Calculated properties

According to r²SCAN with spin–orbit coupling, hole-type charge carriers in hexagonal Ca5(PO4)3F in P63/m (remark: The holes are so heavy that they may hop rather than move in bands, which the calculation assumes) has a maximum PF/τ at room temperature of 5.1 ×10¹⁰ W/(m K² s), a maximum PF/τ at 600 K of 7.1 ×10¹⁰ W/(m K² s) and a maximum PF/τ at 900 K of 7.7 ×10¹⁰ W/(m K² s).

According to HSE06 with spin–orbit coupling, hole-type charge carriers in orthorhombic In2Ga3As3S3 in Pmm2 has a maximum S²σ/τ at room temperature for abs(S) ≥ 100 μV/K of 5.7 ×10¹⁰ W/(m K² s).

At the HSE06 with spin–orbit coupling level, hole-type charge carriers in tetragonal Zr2FePdBi2 in I-42d shows a maximum PF/τ at room temperature of 18 ×10¹⁰ W/(m K² s), a maximum PF/τ at 600 K of 50 ×10¹⁰ W/(m K² s) and a maximum PF/τ at 900 K of 69 ×10¹⁰ W/(m K² s).

According to HSE06 with spin–orbit coupling, hole-type charge carriers in hexagonal ZnMoN2 in P63mc has a maximum PF/τ at 900 K of 16 ×10¹⁰ W/(m K² s).

According to HSE06 with spin–orbit coupling, electrons in 33R-SiC in R3m has a maximum PF/τ at 600 K of 32 ×10¹⁰ W/(m K² s) and a maximum PF/τ at 900 K of 54 ×10¹⁰ W/(m K² s).

At the r²SCAN with spin–orbit coupling level, conduction electrons in fibrous red P in P-1 shows a maximum PF/τ at room temperature of 15 ×10¹⁰ W/(m K² s), a maximum PF/τ at 600 K of 23 ×10¹⁰ W/(m K² s) and a maximum PF/τ at 900 K of 27 ×10¹⁰ W/(m K² s).

At the HSE06 with spin–orbit coupling level, conduction electrons in trigonal ZnS in P3m1 shows a maximum PF/τ at room temperature of 1.8 ×10¹⁰ W/(m K² s), a maximum PF/τ at 600 K of 4.8 ×10¹⁰ W/(m K² s) and a maximum PF/τ at 900 K of 8.2 ×10¹⁰ W/(m K² s).

According to HSE06 with spin–orbit coupling, hole-type charge carriers in monoclinic SrInF5 in C2/c has a maximum PF/τ at room temperature of 23 ×10¹⁰ W/(m K² s), a maximum PF/τ at 600 K of 24 ×10¹⁰ W/(m K² s) and a maximum PF/τ at 900 K of 22 ×10¹⁰ W/(m K² s).

At the HSE06 with spin–orbit coupling level, holes in BaS4O13 in C2/c (remark: The holes are so heavy that they may hop rather than move in bands, which the calculation assumes) shows a maximum PF/τ at room temperature of 5.1 ×10¹⁰ W/(m K² s), a maximum PF/τ at 600 K of 4.7 ×10¹⁰ W/(m K² s) and a maximum PF/τ at 900 K of 3.9 ×10¹⁰ W/(m K² s).

At the HSE06 with spin–orbit coupling level, conduction electrons in orthorhombic BaSr3Ge2 in Pmc21 shows a maximum PF/τ at room temperature of 4.3 ×10¹⁰ W/(m K² s).

At the HSE06 with spin–orbit coupling level, hole-type charge carriers in monoclinic Zn3(AsO4)2 in P21/c shows a maximum PF/τ at 900 K of 15 ×10¹⁰ W/(m K² s).

According to r²SCAN with spin–orbit coupling, electrons in cinnabar-type HgSe in P3221 (remark: The undoped crystal's own electrons and holes change the coefficient by 10 μV/K or more up to 10¹⁸ per cm³ at 900 K, and the second set's often at heavier doping and lower temperature too. Those values hang on the gap, and on giving electrons and holes the same relaxation time. r2SCAN usually makes a gap too narrow. HSE06 gives these bands a gap of 1.40 eV) has a maximum S²σ/τ at 900 K for abs(S) ≥ 100 μV/K of 38 ×10¹⁰ W/(m K² s).

At the HSE06 with spin–orbit coupling level, hole-type charge carriers in tetragonal Ba5Hf4S13 in I4/mmm shows a maximum PF/τ at room temperature of 16 ×10¹⁰ W/(m K² s), a maximum PF/τ at 600 K of 28 ×10¹⁰ W/(m K² s) and a maximum PF/τ at 900 K of 39 ×10¹⁰ W/(m K² s).

At the r²SCAN with spin–orbit coupling level, electrons in tetradymite-type Sb2Te2Se in R-3m (remark: The undoped crystal's own electrons and holes change the coefficient by 10 μV/K or more up to 10¹⁸ per cm³ at 300 K, up to 10¹⁹ at 600 K and up to 10¹⁹ at 900 K, and the second set's often at heavier doping and lower temperature too. Those values, of which some even have their sign reversed, hang on the gap, and on giving electrons and holes the same relaxation time. r2SCAN usually makes a gap too narrow. HSE06 gives these bands a gap of 0.03 eV) shows a maximum S²σ/τ at 600 K for abs(S) ≥ 100 μV/K of 18 ×10¹⁰ W/(m K² s).

According to HSE, hole-type charge carriers in monoclinic TaVO5 in P21/c has a maximum PF/τ at 600 K of 19 ×10¹⁰ W/(m K² s) and a maximum PF/τ at 900 K of 21 ×10¹⁰ W/(m K² s).

According to HSE06 with spin–orbit coupling, holes in BiInO4 in P2/c has a maximum PF/τ at room temperature of 25 ×10¹⁰ W/(m K² s), a maximum PF/τ at 600 K of 36 ×10¹⁰ W/(m K² s) and a maximum PF/τ at 900 K of 39 ×10¹⁰ W/(m K² s).